Formula; Space group; Case; Theory; Remark; Result
reaction Co(Me-amd)2(g) + 2 SiH4(g) → CoSi2(s) + 2 CH3CHNCH3(g) + 2 HCN(g) + 5 H2(g); -; Me-amd: N,N'-dimethylacetamidinate; rev-vdW-DF2; this method missed its lab check, putting depositions too far uphill; "electronic reaction energy 0.90 eV; reaction free energy with each gas at 1 bar (200 °C) -3.31 eV; reaction free energy with each gas at 1 bar (300 °C) -4.07 eV; reaction free energy with each gas at 1 bar (400 °C) -4.83 eV"
anatase TiO2; -; N_O-N_O complex, charge +1, spin 1/2, about Cs symmetry, nucleus: N with 1 N at 1.31 Å and 3 Ti at 2.05 to 2.23 Å, part of the defect and with the most spin; PBEsol on HSE06 geometries; this charge is never the stable one; "isotropic ¹⁴N hyperfine coupling a 3.76 MHz; axial ¹⁴N hyperfine coupling b (A∥ = a + 2b) 14.7 MHz; quadrupole coupling eQVzz/h of ¹⁴N -2.33 MHz; net spin on the atom (in its Voronoi cell) 0.304 electrons"
Mg monomer at a close-packed step on V(110); -; -; transition-state theory on PBEsol; "the same calculation in r2SCAN+rVV10 missed its lab check on barriers; the search for paths was incomplete; a saddle lies slightly off the traced path; only a scale, as the barrier is under 3 kT"; "rate per path of hopping along the step's foot (100 °C) 1.7e+11 s⁻¹; rate per path of hopping along the step's foot (250 °C) 3.6e+11 s⁻¹; rate per path of hopping along the step's foot (400 °C) 5.6e+11 s⁻¹"
ZnSnO3 (amorphous); -; reaction Zn-O + HF → Zn-F + H-O of one molecule with one Zn-O bond, at one 2.07 Å bond picked for a low transition state, with the attacked Zn bonded to 4 O, and the leaving O to 3 Zn and 1 Sn at angles of 97°, 111° and 125° to the bond, in the product; r²SCAN+rVV10; "a learned potential made the glass; other bonds change too; the molecule falls apart with no barrier"; "distance from the attacked Zn to the leaving O 3.86 Å; distance from the attacked Zn to the molecule's F 2.25 Å; distance from the molecule's F to the transferred H 1.39 Å; distance from the leaving O to the transferred H 1.03 Å"
α-cristobalite SiO2(101) with 4.9 single Si-OH groups per nm²; -; "reaction O-ZnCl* + H → O-Zn* + HCl (ligand's removal by a hydrogen atom; following O-H* + ZnCl2 → O-ZnCl* + HCl; the grafted Zn is bonded to one O and one OH of the surface), 1.63 nm² slab cell"; ωB97M-V//r²SCAN+rVV10; not checked against measurements; "transition-state energy (relative to the separated reactants) 0.69 eV; reverse barrier (from the adsorbed products) 0.84 eV; overall barrier (largest rise from any state to a later one, desorption included) 0.69 eV"
clean β-Ga2O3(010) surface; -; "surface Ga atom (bonded to 3 O, and to Cl of the adsorbate; level with the adsorbate-free surface's top heavy atom) beside reacted BCl3 (split into BCl2 (on Ga and O) and Cl (on Ga)), adsorbed at an areal density of 0.73/nm²"; r²SCAN on r²SCAN+rVV10 geometries; "the surface is metastable, as it has a lower form; other products may be lower"; "Bader charge of Ga (ground state) 1.85 e; Bader charge of Ga (with the core hole, counting its charge) 2.19 e"
amorphous In-Ga oxide (In:Ga = 3:1); -; "Ga atom (bonded to 4 O; 3.52 Å from the defect) at interstitial H (charge +1; as a hydroxyl; nearest metals In at 2.5 Å, In at 2.7 Å, In at 2.9 Å, In at 3.0 Å and In at 3.1 Å)"; LAK on r²SCAN geometries; "such values missed their lab check; a learned potential made the glass"; quadrupole coupling C_Q of ⁷¹Ga -24.3 MHz
wet-etch step in which aqueous F⁻ breaks the Si-C bond of the SiC or SiCO model cluster Si(OH)3-CH2Si(OH)3; -; explicit solvation by 3 further H2O, 1 mol dm⁻³ etchant, by an associative mechanism; B3LYP-D4/C-PCM; this method missed its lab check; Gibbs energy rise at 25 °C (between the two points that set ωB97M-V's barrier) 136.0 kJ/mol
TiSi2; Cmcm; Cd on Si's site, the lowest of the inequivalent sites, rich limits set by the pure elements or spontaneous vacancies, ignoring other compounds; optB86b-vdW on r²SCAN geometries; not checked against measurements; "solution energy (Ti-rich, Cd from bulk Cd) 0.38 eV; solution energy (Si-rich, Cd from bulk Cd) 1.22 eV"
gas-phase dissociative ionization e⁻ + NbPhF4 → NbF4 + Ph⁺ + 2 e⁻; -; -; ωB97M-V//ωB97X-D3(BJ); not checked against measurements; thermochemical threshold energy at 0 K 10.85 eV
Al2O3 film on the Al0.25Ga0.75N(0001) substrate; -; "added S atom (bonded to 1 Al at 2.24 Å and 2 Ga at 2.26 Å; 0.6 Å into the Al0.25Ga0.75N from the interface at the N face (000-1) of Al0.25Ga0.75N) at an N dangling bond (backed by two Ga and one Al) with S in place of the N (charge 0; 0.6 Å into the Al0.25Ga0.75N from the interface at the N face (000-1) of Al0.25Ga0.75N) in a stack"; HSE06; "one small model of the interface; the glass has partly ordered"; intrinsic-atomic-orbital (IAO) charge of S (ground state) -0.23 e
otherwise clean InN(11-20) surface; -; "reaction H2(g) + CH3* → H* + CH4(g) (exchange with a surface group; the molecule's H atom bonds to the surface group's C atom, and the rest of the molecule stays on the surface) at a surface In atom, H* on an N next to the site, 1.40 nm² cell"; transition-state theory on rev-vdW-DF2//r²SCAN+rVV10; not checked against measurements; "log10 of the rate of crossing the barrier in s⁻¹ (from the gas at 1 Torr, per free site, 400 °C) -5.0; log10 of the rate of crossing the barrier in s⁻¹ (from the gas at 1 Torr, per free site, 550 °C) -3.6; log10 of the rate of crossing the barrier in s⁻¹ (from the gas at 1 Torr, per free site, 700 °C) -2.5"
baddeleyite (ZrO2); -; Tc_Zr defect, total magnetic moment 1 μB for q = -2 and 2 μB for q = -3; r2SCAN; "the spin is unsure; a lower electronic state was found; one charge is never the lowest (negative U); one charge would lose its carrier to a band; the host also self-traps holes; such energies were too low in their lab check"; vertical emission energy if radiative (hole capture at charge -3) 2.60 eV
MgO; -; Sc_Mg-Va_Mg complex, ground-state structure at each charge state q; HSEsol; not checked against measurements; "transition level above valence band (0/-1) 0.69 eV; pressure coefficient of the transition level's height above the valence band (0/-1) 5 meV/GPa; pressure coefficient of the transition level's depth below the conduction band (0/-1) 59 meV/GPa"
the reaction Mo(NH)(PF3)3* → Mo(NH)(PF3)2* + PF3* on Mo/N-terminated β-Mo2N(001); -; -; optB88-vdW//rev-vdW-DF2; this method puts whole depositions too far uphill; reaction energy (each species adsorbed separately) -0.02 eV
Si; -; Zn_Si-Ni_i complex, charge 0, spin 1, about C3v symmetry, nucleus: Zn with 4 Si at 2.26 to 2.52 Å and 1 Ni at 2.30 Å, part of the defect, 2.3 Å from the atom with the most spin; PBEsol on HSE06 geometries; "the ground state is unsure; the isotropic part lacks core polarization"; "isotropic ⁶⁷Zn hyperfine coupling a -1.60 MHz; axial ⁶⁷Zn hyperfine coupling b (A∥ = a + 2b) -3.25 MHz"